[DFT (PBE)] (010)-oriented MoW₂ surface (space group Fmmm), thickness t = 8.9 Å (remark: doubtful: it includes the strain energy of another functional's geometry): specific surface energy = 3.16 J/m2
[PET-OMat-S (machine-learned potential)] (001)-oriented rock-salt indium(II) telluride surface, thickness t = 6.3 Å: specific surface energy = 0.09 J/m2
[r2SCAN meta-GGA] (001)-oriented calcium diiodide surface (space group Pnnm), thickness t = 9.1 Å: specific surface energy = 0.27 J/m2
[DFT (PBE)] Sr2LaTaAs4 (space group C2/m), (100) surface, 7.1 Å film: specific surface energy = 1.08 J/m2
[PET-OMAD-S+D3(BJ) (machine-learned potential)] (010)-oriented Ba₂Sn surface (space group Pnma), thickness t = 8.5 Å: specific surface energy = 0.69 J/m2
[CHGNet 0.3.0 (machine-learned potential)] (101)-oriented L10 NiPt surface (space group P4/mmm), thickness t = 4.3 Å: specific surface energy = 1.33 J/m2
[r2SCAN meta-GGA] (110)-oriented zinc-blende beryllium sulphide surface (space group F4̄3m), thickness t = 15.5 Å: specific surface energy = 0.70 J/m2
[DFT (PBE)] CoCu3Sn4 (space group P-3m1), (10-10) surface, 7.0 Å film (remark: doubtful: it includes the strain energy of another functional's geometry): specific surface energy = 1.13 J/m2
[DFT (PBE)] (112̄0)-oriented B₂PSb surface (space group P3m1), thickness t = 6.9 Å: specific surface energy = 0.82 J/m2
[DFT (PBEsol)] (001)-oriented alpha-elemental iron surface, thickness t = 11.2 Å: specific surface energy = 3.04 J/m2; vs experiment: Fe (Im-3m): mean surface energy 2.1 J/m² (generally measured just below the melting point)
[PET-MAD-S 1.6 (machine-learned potential)] (110)-oriented C₄Hf₂NbTa surface (space group P4/mmm), thickness t = 9.1 Å: specific surface energy = 1.63 J/m2
[WC] (110)-oriented B1 zirconium mononitride surface, thickness t = 8.0 Å (remark: doubtful: it includes the strain energy of another functional's geometry): specific surface energy = 2.93 J/m2